Computed values

Formula  Case  Method  Remark  Result
Mg-Ti co-doped wurtzite AlN with 16.7% Mg and 16.7% Ti on the cation sites  (0001)-oriented film at +1% biaxial strain, single Al32Mg8Ti8N48 special quasirandom structure, monodomain  r²SCAN+rVV10  not checked against measurements  e33 2.23 C/m²; e31 -0.55 C/m²; e15 -0.16 C/m²; effective e31 of a clamped film -1.73 C/m²
polar Pca2₁ HfO2 containing Cr on 18.8% of cation sites together with compensating O-site vacancies on 4.69% of O sites  0 GPa, Hf26Cr6O61 quasirandom supercell, single configuration, single domain, 1-axis on the long axis, 3-axis on the polarization vector as defined from cubic fluorite  PBEsol  not checked against measurements  e33 -1.52 C/m²; e31 -0.73 C/m²; e32 -0.92 C/m²; e15 -0.24 C/m²; e24 0.46 C/m²
wurtzite-structure GaN with 2.08% of its cation sites occupied by B  cell and ions relaxed to zero stress, one Ga47BN48 SQS cell, single ferroelectric domain  PBEsol  not checked against measurements  e33 0.73 C/m²; e31 -0.42 C/m²; e15 -0.28 C/m²; effective e31 of a clamped film -0.60 C/m²
polar o-ZrO2 co-doped on the cation sublattice with Y (6.25%) and Nb (6.25%)  0 GPa, Zr28Y2Nb2O64 quasirandom supercell, single configuration, single domain, 1-axis on the long axis, 3-axis on the polarization vector as defined from cubic fluorite  r²SCAN+rVV10  not checked against measurements  e33 -1.75 C/m²; e31 -1.87 C/m²; e32 -1.97 C/m²; e15 -0.27 C/m²; e24 0.79 C/m²
AlN (wurtzite), La content 25% of all cation sites, La in alternate (0001) layers only  Al36La12N48 supercell, cell relaxed to zero stress, no domain walls  LDA  not checked against measurements  e33 0.93 C/m²; e31 -0.45 C/m²; e15 -0.66 C/m²; effective e31 of a clamped film -0.78 C/m²
wurtzite-structure AlN with 33.3% of its cation sites occupied by Er  cell and ions relaxed to zero stress, one Al32Er16N48 SQS cell, single ferroelectric domain  HSE06  not checked against measurements  e33 2.08 C/m²; e31 -0.76 C/m²; e15 -0.36 C/m²; effective e31 of a clamped film -1.88 C/m²
wurtzite-structure Zn0.67Mg0.33O with 8.33% of its cation sites occupied by Ca  cell and ions relaxed to zero stress, one Zn28Mg16Ca4O48 SQS cell, single ferroelectric domain  r2SCAN  not checked against measurements  e33 1.56 C/m²; e31 -0.62 C/m²; e15 -0.44 C/m²; effective e31 of a clamped film -1.59 C/m²
polar Pca2₁ HfO2 containing Al on 12.5% of cation sites together with compensating O-site vacancies on 3.12% of O sites  (001)-oriented film, ε = -2% (biaxial), one Hf28Al4O62 special quasirandom structure, monodomain, x1 along the long cell axis, x3 along P referenced to fluorite  r2SCAN  not checked against measurements; a more distorted form of the stress-free polar phase is lower  e33 -1.62 C/m²; e31 -1.61 C/m²; e32 -1.59 C/m²; e15 -0.12 C/m²; e24 0.53 C/m²
wurtzite AlN with Mg on 16.7% of the cation sites and Hf on 16.7% of the cation sites  (0001) film at +1% biaxial strain, one quasi-random Al32Mg8Hf8N48 cell, single domain  r²SCAN+rVV10  not checked against measurements  e33 2.72 C/m²; e31 -0.66 C/m²; e15 -0.21 C/m²; effective e31 of a clamped film -2.27 C/m²
wurtzite-structure ZnO with 16.7% of its cation sites occupied by Ca  cell and ions relaxed to zero stress, one Zn40Ca8O48 SQS cell, single ferroelectric domain  HSE06  not checked against measurements  e33 1.43 C/m²; e31 -0.58 C/m²; e15 -0.40 C/m²; effective e31 of a clamped film -1.46 C/m²
polar orthorhombic (Pca21) ZrO2 with Ge on 6.25% of the cation sites  (001) film at -3% biaxial strain, one quasi-random Zr30Ge2O64 cell, single domain, axis 1 the long one and 3 along the polarization as counted from fluorite  r²SCAN+rVV10  not checked against measurements  e33 -0.92 C/m²; e31 -1.17 C/m²; e32 -2.57 C/m²; e15 -0.07 C/m²; e24 0.95 C/m²
wurtzite GaN with Zn on 12.5% of the cation sites and Sn on 12.5% of the cation sites  stress-free, one quasi-random Ga36Zn6Sn6N48 cell, single domain  HSE06  not checked against measurements  e33 0.88 C/m²; e31 -0.46 C/m²; e15 -0.31 C/m²; effective e31 of a clamped film -0.70 C/m²
polar orthorhombic (Pca21) ZrO2  ε_biax = -3%, (101) film, monodomain, axes: 1 long, 3 along P (P = 0 in fluorite)  r2SCAN  not checked against measurements  e33 -2.10 C/m²; e31 -1.80 C/m²; e32 -2.75 C/m²; e15 -0.30 C/m²; e24 0.71 C/m²
wurtzite-structure AlN with 33.3% of its cation sites occupied by La  (0001)-oriented film at 0% biaxial strain, single Al32La16N48 special quasirandom structure, monodomain  r2SCAN  not checked against measurements  e33 1.08 C/m²; e31 -0.79 C/m²; e15 -0.77 C/m²; effective e31 of a clamped film -1.25 C/m²
polar Pca2₁ Hf0.5Zr0.5O2 containing Mg on 3.12% of cation sites together with compensating O-site vacancies on 1.56% of O sites  (111)-oriented film, ε = +1% (biaxial), one Zr16Hf15MgO63 special quasirandom structure, monodomain, x1 along the long cell axis, x3 along P referenced to fluorite  r²SCAN+rVV10  not checked against measurements  e33 -1.26 C/m²; e31 -1.73 C/m²; e32 -1.62 C/m²; e15 -0.27 C/m²; e24 0.68 C/m²
Pca2₁ ZrO2 with 6.25% Ce on the cation sites  (111)-oriented film, ε = 0% (biaxial), one Zr30Ce2O64 special quasirandom structure, monodomain, x1 along the long cell axis, x3 along P referenced to fluorite  r²SCAN+rVV10  not checked against measurements  e33 -1.72 C/m²; e31 -1.63 C/m²; e32 -1.90 C/m²; e15 -0.21 C/m²; e24 0.74 C/m²
wurtzite-structure Al0.67Sc0.33N with 8.33% of its cation sites occupied by B  (0001)-oriented film at +3% biaxial strain, single Al28Sc16B4N48 special quasirandom structure, monodomain  LDA  not checked against measurements; functionals disagree widely  e33 4.27 C/m²
wurtzite-structure BeO with 50% of its cation sites occupied by Mg  cell and ions relaxed to zero stress, one Be24Mg24O48 SQS cell, single ferroelectric domain  r²SCAN+rVV10  not checked against measurements  e33 2.27 C/m²; e31 -0.64 C/m²; e15 -0.22 C/m²; effective e31 of a clamped film -2.05 C/m²
wurtzite-structure AlN with 16.7% of its cation sites occupied by Sc  (0001)-oriented film at 0% biaxial strain, single Al40Sc8N48 special quasirandom structure, monodomain  PBEsol  not checked against measurements  e33 2.08 C/m²; e31 -0.72 C/m²; e15 -0.30 C/m²; effective e31 of a clamped film -1.71 C/m²
Ta/N co-substituted polar orthorhombic HfO2, Ta at 3.12% of the cation sublattice and N at 1.56% of the anion sublattice  0 GPa, Hf31TaO63N quasirandom supercell, single configuration, single domain, 1-axis on the long axis, 3-axis on the polarization vector as defined from cubic fluorite  r2SCAN  not checked against measurements  e33 -1.25 C/m²; e31 -1.98 C/m²; e32 -1.52 C/m²; e15 -0.33 C/m²; e24 0.66 C/m²
wurtzite AlN doped with O (6.25% of anion sites), charge-compensated by cation vacancies (2.08% of cation sites)  (0001) film at -1% biaxial strain, Al47N45O3 cell, single domain  LDA  not checked against measurements  e33 1.43 C/m²; e31 -0.76 C/m²; e15 -0.43 C/m²; effective e31 of a clamped film -1.17 C/m²
polar o-Hf0.5Zr0.5O2 co-doped on the cation sublattice with La (3.12%) and Ta (3.12%)  0 GPa, Hf15Zr15LaTaO64 quasirandom supercell, single configuration, single domain, 1-axis on the long axis, 3-axis on the polarization vector as defined from cubic fluorite  LDA  not checked against measurements  e33 -1.74 C/m²; e31 -1.40 C/m²; e32 -1.53 C/m²; e15 -0.18 C/m²; e24 0.77 C/m²
Zn-Si co-doped wurtzite GaN with 4.17% Zn and 4.17% Si on the cation sites  cell and ions relaxed to zero stress, one Ga44Zn2Si2N48 SQS cell, single ferroelectric domain  PBEsol  not checked against measurements  e33 0.75 C/m²; e31 -0.43 C/m²; e15 -0.29 C/m²; effective e31 of a clamped film -0.62 C/m²
wurtzite AlN with Zn on 8.33% of the cation sites and Hf on 8.33% of the cation sites  (0001) film at +2% biaxial strain, one quasi-random Al40Zn4Hf4N48 cell, single domain  r2SCAN  not checked against measurements  e33 2.15 C/m²; e31 -0.51 C/m²; e15 -0.16 C/m²; effective e31 of a clamped film -1.39 C/m²